{"compound": "(010) FeCoPt2 surface", "space_group": "Cm", "system": "film 8.0 angstroms in thickness", "method": "hybrid DFT (HSE06)", "work function [eV]": 4.58}
{"compound": "ScZr3Zn8", "space_group": "P3m1", "system": "neutral Zn-on-Zr antisite (Zn_Zr) (next to 3 Sc, 12 Zn and 1 Zr), 36-atom host supercell, chemical potentials taken from the elemental phases", "method": "DFT-LDA", "remark": "doubtful: it includes the strain energy of another functional's geometry", "ΔE_f [eV]": 0.42}
{"compound": "Hf3Ir5B2", "space_group": "P4/mbm", "system": "Pd at the Ir position (Pd_Ir) (12-fold site), Pd doping level: 5%", "method": "AM05", "density of states within about 0.4 eV of the Fermi energy [states/eV per atom]": 0.353}
{"compound": "Ir3Zn", "space_group": "I4/mmm", "method": "DFT (r2SCAN)", "density of states within about 0.2 eV of the Fermi energy [states/eV per atom]": 0.522, "mean magnitude of the group velocity on the Fermi surface [10⁵ m/s]": 4.908}
{"compound": "MgB2S4", "space_group": "I4/m", "system": "neutral B-site vacancy (V_B), 56-atom host supercell", "method": "hybrid DFT (HSE06)", "calculated maximum gap around the Fermi energy [eV]": 3.285, "calculated E_LUMO − E_HOMO [eV]": 0.000}
{"compound": "(11-20) CaBSi surface", "space_group": "P-6m2", "system": "film 8.8 angstroms in thickness", "method": "hybrid DFT (HSE06)", "calculated band gap [eV]": 0.00}
{"compound": "(110) PdTl2Cl6 surface", "space_group": "Fm-3m", "system": "film 13.7 angstroms in thickness", "method": "rev-vdW-DF2", "calculated band gap [eV]": 1.28}
{"compound": "MgLa2Al", "space_group": "P4/mmm", "system": "(110) surface, 10.7 Å film", "method": "DFT (r2SCAN)", "remark": "doubtful: the cells may differ in a second way, such as a distortion that only some of them made, so their differences needn't come from the stated change", "work function [eV]": 2.95}